Calculated properties

With r²SCAN, we obtain for Li₆TaBiO₈ (Fmm2, no. 42) (-1% uniaxial strain along [010]) (remark: doubtful) a hole mass (harmonic mean over directions) of 2.641 m_e.

With WC, we obtain for CsClF₂ (R-3m, no. 166) (remark: doubtful) a hole mass (harmonic mean over directions) of 4.206 m_e.

With GGA-PBEsol, we obtain for AgCdAlTe₃ (Cm, no. 8) (-0.8% biaxial strain in the (001) plane) (remark: doubtful) a hole mass (harmonic mean over directions) of 0.568 m_e.

Calculations on Hf₂Ge₂TiO₁₀ (R3m, no. 160) with r²SCAN yield a hole mass (harmonic mean over directions) of 0.914 m_e.

With rev-vdW-DF2, we obtain for PbBr2 (R-3m) (remark: doubtful) a hole mass (harmonic mean over directions) of 0.928 m_e.

With GGA-PBEsol, we obtain for Hf₃ZrO₈ (Cm, no. 8) a hole mass (harmonic mean over directions) of 1.028 m_e and an energy relative to the Pm order of -0.074 meV/atom.

Calculations on C10H11NTe (P-1) (at 4 GPa) with rVV10 (remark: doubtful) yield a hole mass (harmonic mean over directions) of 1.610 m_e.

Calculations on Zr₄Rh₄SbAs₃ (P-43m, no. 215) (-0.75% uniaxial strain along [001]) with r²SCAN yield a hole mass (harmonic mean over directions) of 0.364 m_e, an energy relative to the unstrained cell of 0.526 meV/atom and a uniaxial stress, positive in tension of -1.122 GPa.

With r2SCAN+D3(BJ), we obtain for C6H18B3Cl6N3Ge3 (R3c) (remark: doubtful) a hole mass (harmonic mean over directions) of 6.037 m_e.

With r²SCAN, we obtain for Ag2CdSiS4 (Pmn21) a hole mass (harmonic mean over directions) of 0.908 m_e.

With r²SCAN, we obtain for double perovskite NaBa₂O₆I (remark: doubtful) a hole mass (harmonic mean over directions) of 1.765 m_e.

Calculations on HgB₄O₇ (Cmcm, no. 63) with GGA-PBEsol yield a hole mass (harmonic mean over directions) of 1.678 m_e, a shear modulus (Hill average) of 102.5 GPa, a Young's modulus (Hill average) of 264.7 GPa, a Poisson's ratio (Hill average) of 0.291 and a longitudinal speed of sound in a polycrystal of 7.687 km/s.